First-principles data

Task: estimate the r2SCAN+rVV10 result for Tl₂CS₃ [No. 15].
Answer: one-dimensional r.m.s. amplitude of vibration of thallium atoms at 0 K 0.048 Å, one-dimensional r.m.s. amplitude of vibration of carbon atoms at 0 K 0.062 Å and one-dimensional r.m.s. amplitude of vibration of sulfur atoms at 0 K 0.064 Å

Task: estimate the DFT (r2SCAN) result for MgGaN [No. 129] (at 600 K).
Answer: heat-carrier mean free path (median) 6.1 nm, median velocity of the phonons responsible for heat conduction 3.2 km/s and median τph (heat carriers) 2.0 ps

Q: What does r2SCAN+rVV10 give for 3R-WSe₂ [No. 160]?
A: The vibrational free energy F_vib at T = 50 K is 35 meV per atom, the vibrational free energy F_vib at T = 100 K is 32 meV per atom, the vibrational free energy F_vib at T = 200 K is 16 meV per atom, the vibrational free energy F_vib at T = 298 K is -11 meV per atom, the vibrational free energy F_vib at T = 600 K is -135 meV per atom and the vibrational free energy F_vib at T = 1000 K is -359 meV per atom.

Task: estimate the DFT (r2SCAN) result for Cu₂ZnSiTe₂S₂ [No. 5] (at 600 K).
Answer: lattice thermal conductivity along the a axis 2.7 W/mK, κL along b 2.7 W/mK and c-axis lattice thermal conductivity 2.7 W/mK

Task: estimate the r2SCAN+U result for MnInF5 [C2/c] (remark: has imaginary modes).
Answer: maximum imaginary frequency in the phonon spectrum (given as negative) -52 cm⁻¹, frequency of the highest phonon mode 629 cm⁻¹ and highest zone-center longitudinal optical phonon frequency 629 cm⁻¹

Q: What does r2SCAN + spin-orbit coupling give for holes in PdP2O6 [C2/c] (remark: The holes are so heavy that they may hop rather than move in bands, which the calculation assumes)?
A: The absolute Seebeck coefficient S(T = 300 K) at doping level N = 1e+18 cm⁻³ is 814 μV/K, the absolute Seebeck coefficient S(T = 300 K) at doping level N = 1e+19 cm⁻³ is 616 μV/K, the absolute Seebeck coefficient S(T = 300 K) at doping level N = 1e+20 cm⁻³ is 417 μV/K and the absolute Seebeck coefficient S(T = 300 K) at doping level N = 1e+21 cm⁻³ is 215 μV/K.

Q: What does r2SCAN+rVV10 give for RbSmTe2 [R-3m]?
A: The volume per atom is 37.9 A^3/atom.

Task: estimate the DFT (r2SCAN) result for TiMnRhSi [No. 216] (at 300 K).
Answer: frequency ω at which the normalized cumulative κL reaches 50% 137 cm⁻¹ and frequency ω at which the normalized cumulative κL reaches 90% 272 cm⁻¹

Q: What does hybrid DFT (HSE06) give for SrSn2Te3 [Immm]?
A: The high-frequency relative permittivity is 17.9, the real part of the refractive index is 4.23, the Δn is 1.063, the sub-gap reflectivity R is 0.381 and the optical polarizability is 41.1 Å³ per formula unit.

Q: What does r2SCAN+U give for AgMn₃O₈ [No. 12] (at 300 K)?
A: The phonon thermal conductivity is 4.3 W/mK, the isotopically pure lattice thermal conductivity is 4.3 W/mK, the lattice thermal conductivity at a grain size of 100 nm is 3.3 W/mK, the thermal diffusivity due to phonons is 1.7 mm²/s, the CV per unit volume is 2.52 MJ/(m³ K) and the heat-capacity-weighted anharmonic linewidth-to-frequency ratio in percent is 2.9.

Q: What does DFT (r2SCAN) give for DyCd₂ [No. 191]?
A: The superconducting energy gap in the absence of 4f moments is 0.25 meV, the pairing gap spread in the absence of 4f magnetic moments is 76 %, the London penetration depth λL without 4f magnetic moments is 47 nm, the coherence length in the absence of 4f local moments is 320 nm, the electronic specific heat coefficient γ including electron-phonon enhancement is 7.7 mJ/(K² mol of formula units) and the sum of the spin-up and spin-down DOS at the Fermi energy is 0.66 per eV per atom.

Q: What does hybrid DFT (HSE06) give for Ba₂Lu₂O₅ [No. 46]?
A: The high-frequency relative permittivity is 3.55, the real part of the refractive index is 1.88, the Δn is 0.007, the sub-gap reflectivity R is 0.094 and the optical polarizability is 17.6 Å³ per formula unit.